DFT results

Q: What does DFT (PBEsol) give for MnK2Cl4Br2 (I4/mmm, No. 139) (uniaxial [001] strain of -1.2%)?
A: The unit cell dimension a is 6.945 Å, the lattice constant c is 9.695 Å, the mass density is 3.087 g cm⁻³, the mean distance to the closest neighbouring atom is 2.560 Å, the minimum distance from Br to its nearest neighbors is 2.431 Å and the largest Br–ligand distance in the first coordination shell is 2.431 Å.

Task: estimate the r²SCAN+rVV10 result for carbon diselenide (R-3c, No. 167).
Answer: unit cell dimension a 12.36 Å, lattice constant c 15.76 Å, mass density 3.251 g cm⁻³, mean distance to the closest neighbouring atom 1.696 Å and minimum distance from C to any other atom 1.693 Å

Q: What does r2SCAN meta-GGA give for ordered IrRh2Al1.5Ga1.5 (Pmmm, No. 47)?
A: The unit cell dimension a is 2.997 Å, the lattice parameter b is 5.981 Å, the lattice constant c is 8.994 Å, the mass density is 11.19 g cm⁻³ and the mean distance to the closest neighbouring atom is 2.588 Å.

Task: estimate the HSE06+D3 result for Bi3SbS2Te4 (R3m, No. 160).
Answer: unit cell dimension a 4.208 Å, lattice constant c 60.58 Å, mass density 7.097 g cm⁻³, mean distance to the closest neighbouring atom 2.955 Å, minimum distance from Te to its nearest neighbors 3.002 Å and largest Te–ligand distance in the first coordination shell 3.239 Å

Task: estimate the r2SCAN meta-GGA result for Al3Cu2NiZrSc2 (Amm2, No. 38) (under biaxial strain of +2.25% in the (100) plane).
Answer: unit cell dimension a 3.433 Å, lattice parameter b 12.25 Å, lattice constant c 7.014 Å, mass density 5.041 g cm⁻³, mean distance to the closest neighbouring atom 2.599 Å and minimum distance from Sc to its nearest neighbors 2.738 Å

Q: What does HSE06+D3 give for ordered Hf0.5Zr0.5S1.75Se0.25 (P3m1, No. 156) (uniaxial [0001] strain of -1%)?
A: The unit cell dimension a is 3.653 Å, the lattice constant c is 24.00 Å, the mass density is 5.046 g cm⁻³, the mean distance to the closest neighbouring atom is 2.554 Å, the minimum distance from Zr to its nearest neighbors is 2.540 Å and the largest Zr–ligand distance in the first coordination shell is 2.671 Å.

Task: estimate the DFT (PBEsol) result for manganese vanadium boride (MnV5B8) (C2, No. 5).
Answer: unit cell dimension a 4.191 Å, lattice parameter b 13.07 Å, lattice constant c 4.191 Å, mass density 5.731 g cm⁻³, mean distance to the closest neighbouring atom 1.936 Å and β (conventional cell) 90.56 deg

Task: estimate the r2SCAN meta-GGA result for strontium iron zinc oxide (Sr2FeZnO6) (Fm-3m, No. 225).
Answer: unit cell dimension a 7.752 Å, mass density 5.595 g cm⁻³, mean distance to the closest neighbouring atom 2.045 Å, minimum distance from Zn to its nearest neighbors 2.028 Å and largest Zn–ligand distance in the first coordination shell 2.028 Å

Task: estimate the HSE06 hybrid DFT result for ordered Ba0.75Ca0.25Se (P4/mmm, No. 123).
Answer: unit cell dimension a 4.602 Å, lattice constant c 12.92 Å, mass density 4.660 g cm⁻³ and mean distance to the closest neighbouring atom 3.138 Å

Task: estimate the DFT (PBEsol) result for Nd2MnReGe2 (P-4m2).
Answer: unit cell dimension a 4.025 Å, lattice constant c 7.344 Å, mass density 9.420 g cm⁻³ and mean distance to the closest neighbouring atom 2.687 Å

Task: estimate the r2SCAN meta-GGA result for pyrite lithium superoxide (at 10 gigapascals).
Answer: unit cell dimension a 4.571 Å, mass density 2.708 g cm⁻³, mean distance to the closest neighbouring atom 1.549 Å, minimum distance from O to its nearest neighbors 1.334 Å, largest O–ligand distance in the first coordination shell 1.334 Å and relative volume change -12.03 %

Task: estimate the DFT (PBEsol) result for manganese ruthenium gold antimonide (Mn2RuAuSb2) (P-4m2, No. 115) (uniaxial [110] strain of +3%).
Answer: unit cell dimension a 4.335 Å, lattice constant c 6.196 Å, mass density 9.297 g cm⁻³, mean distance to the closest neighbouring atom 2.626 Å, minimum distance from Sb to its nearest neighbors 2.599 Å and largest Sb–ligand distance in the first coordination shell 3.275 Å

Q: What does r2SCAN meta-GGA give for Cr2MnGeS6 (R3, No. 146) (ordered R3 structure with 100% unlike-atom pairs)?
A: The unit cell dimension a is 6.126 Å, the lattice constant c is 16.56 Å, the mass density is 3.924 g cm⁻³ and the mean distance to the closest neighbouring atom is 2.400 Å.

Task: estimate the r2SCAN meta-GGA result for Cs2GeClBr3 (Immm).
Answer: unit cell dimension a 5.305 Å, lattice parameter b 5.500 Å, lattice constant c 18.03 Å, mass density 3.873 g cm⁻³ and mean distance to the closest neighbouring atom 3.002 Å

Q: What does r2SCAN meta-GGA give for CdCu2GeS2Te2 (Ama2, No. 40)?
A: The unit cell dimension a is 8.030 Å, the lattice parameter b is 8.315 Å, the lattice constant c is 11.52 Å, the mass density is 5.452 g cm⁻³, the mean distance to the closest neighbouring atom is 2.420 Å and the minimum distance from Ge to its nearest neighbors is 2.332 Å.

Task: estimate the HSE06 hybrid DFT result for ordered Zr0.5Ti0.5O2 (I-4m2, No. 119).
Answer: unit cell dimension a 3.882 Å, lattice constant c 10.17 Å, mass density 4.402 g cm⁻³ and mean distance to the closest neighbouring atom 1.977 Å
Experiment gives Zr0.5Ti0.5O2 (orthorhombic, Pbcn) a density of 5.15 g/cm³ (theoretical density from unit cell).